compound	symmetry	method	ΔH<sub>f</sub> [eV per atom]
Mg<sub>2</sub>Rh<sub>4</sub>Ga<sub>3</sub>	C2/m	r2SCAN meta-GGA	-0.67
TlPu<sub>2</sub>Br<sub>6</sub>	P-31m	r2SCAN+rVV10	-1.69
Pb<sub>2</sub>InUS<sub>6</sub>	R3	r2SCAN+rVV10	-0.96
Sr<sub>3</sub>Fe<sub>2</sub>PtO<sub>9</sub>	P-3m1	r2SCAN+U	-2.07
Rb3Bi3UTe8	#166	r2SCAN+rVV10	-0.76
PdAuBi<sub>6</sub>	R-3	r2SCAN+rVV10	-0.03
K<sub>2</sub>HgF<sub>5</sub>	C2/c	r2SCAN meta-GGA	-2.19
MgTiRh4Zn2	P4/mmm	r2SCAN meta-GGA	-0.69
NaNp<sub>4</sub>O<sub>12</sub>	P-1	r2SCAN+U	-2.87
Y2MnAl3	P63/mmc	r2SCAN meta-GGA	-0.51
Ir(HF2)F4	C2/m	r2SCAN+rVV10	-1.61
TaNb<sub>2</sub>Zn	P4mm	r2SCAN meta-GGA	-0.03